Simulation summary

CHOH adsorbed on CO-precovered Ir(211) with 9.1 CO per nm², simulation cell of 1.09 nm² in the surface plane by rev-vdW-DF2 (remark: this method missed its lab check on clean surfaces) => formation energy relative to CH$_{4}$(g), H$_{2}$O(g) and H$_{2}$(g) 1.34 eV, shift in adsorption energy vs. the clean surface (positive if weaker) 0.89 eV
CHOH on Rh(211) with 5.6 preadsorbed Cl atoms per nm², simulation cell of 1.07 nm² in the surface plane by optB88-vdW//rev-vdW-DF2 (remark: the same calculation in rev-vdW-DF2 missed its lab check on clean surfaces) => formation energy relative to CH$_{4}$(g), H$_{2}$O(g) and H$_{2}$(g) 1.18 eV